Calculated properties

Compound  Symmetry  System  Method  Result
Al4As3Sb  R3m  -  GGA-PBEsol  directionally averaged hole effective mass (harmonic mean) 0.233 mₑ
CuPt-ordered In2PAs  R3m  -1.5% biaxial strain in the (0001) plane  PET-OMAD-S+D3(BJ) (machine-learned potential)  E_strain 4.605 meV atom⁻¹; mean in-plane stress σ∥ (positive = tensile) -1.952 GPa
TiSi3C3Sn  P3m1  -  rVV10  ΔHf 0.04 eV per atom
SnHfS2Se2  P3m1  -  PBE+D3(BJ)  calculated direct band gap 1.348 eV
AgY2Ge2  P4/mbm  on the lattice of MgY2Ge2  GGA-PBE  average nearest-neighbour interatomic distance 2.789 Å; avg. NN distance at the Ag site (4 neighbors) 2.874 Å
TaNO  C2/m  -1.6% biaxial strain in the (001) plane  GGA-PBEsol  CBM effective mass 0.75 mₑ
AuNi2  I4/mmm  spins ferromagnetic  GGA-PBE  ΔHf 0.12 eV per atom
BeCdHgSe3  P3m1  -  r²SCAN  CBM effective mass 0.08 mₑ
SnGeSe2  R-3m  -1.5% biaxial strain in the (11-20) plane  GGA-PBE  E_strain 4.235 meV atom⁻¹; mean in-plane stress σ∥ (positive = tensile) -1.764 GPa
NaMnPbO4  Cmcm  -  PBE+U  maximum local spin moment 2.010 μB
Cs2TlMnCl6  Fm-3m  -  GGA-PBEsol  ΔHf -1.48 eV per atom
lithium thiophosphate  I-42m  at 2.5 GPa  GGA-PBEsol  CBM effective mass 0.56 mₑ